Formula  Space group  System  Theory  Result  experiment
alpha-quartz SiO2  No. 154  -3% biaxial strain in the (0001) plane  DFT-PBE  a 4.878 Å; unit-cell parameter c 5.552 Å; ρ_calc 2.616 g cm⁻³; nearest-neighbor distance averaged over all atoms 1.624 Å; shortest Si nearest-neighbour distance 1.624 Å; maximum first-shell bond length around silicon 1.629 Å  unstrained SiO2 (quartz, P3121): a = 4.91, c = 5.394 Å; unstrained SiO2 (α-quartz (low quartz), P3121): density = 2.65 g/cm³
Li2TaNbO6  R3  +2.4% biaxial strain in the (0001) plane  HSE06@PBE  calculated Eg 5.46 eV  -